Simulation summary

cubic K4Ta3NbO12 (space group #229), -2% biaxial strain in the (111) plane | DFT-PBEsol | strain-induced change in total energy 11.75 meV/atom | mean biaxial stress (tension positive) -7.380 GPa
InAl2Sb3 (space group Imm2), +2.25% shear strain between [010] and [100] | MACE-MPA-0 (machine-learned potential) | strain-induced change in total energy 0.688 meV/atom | τ 0.308 GPa